Computed values

amorphous InGaZnO4 quenched at 3 K/ps, Zn atom (bonded to 4 O; 2.57 Å from the defect) at interstitial H (charge -1; as a hydroxyl; nearest metals Ga at 2.4 Å, In at 2.5 Å, Zn at 2.6 Å, In at 2.6 Å and Ga at 3.5 Å)
functional: LAK on r2SCAN geometries
remark: such values missed their lab check; a learned potential made the glass; metals trap two of the electrons, and in HSE06 such forms are almost never as stable as charge +1; includes a lasting rearrangement of the glass
C_Q(⁶⁷Zn): 23.9 MHz

amorphous In-Zn oxide (In:Zn = 1:3), Zn atom (bonded to 4 O; 2.24 Å from the defect) at an O vacancy (charge 0; the missing O was bonded to 1 In and 3 Zn; nearest metals Zn at 1.7 Å, In at 1.9 Å, Zn at 1.9 Å, Zn at 2.2 Å and Zn at 3.0 Å)
functional: LAK on r2SCAN geometries
remark: such values missed their lab check; a learned potential made the glass; it may ionize in a larger cell
C_Q(⁶⁷Zn): 21.0 MHz

amorphous mixed oxide of indium, gallium and zinc in the atomic proportions 5:1:6, Zn atom (bonded to 4 O at 1.92 to 2.08 Å) (the lower in coupling of 2 such), pristine structure from quench run 3
functional: HSE06 on r2SCAN geometries
remark: such values missed their lab check; a learned potential made the glass
C_Q(⁶⁷Zn): 17.6 MHz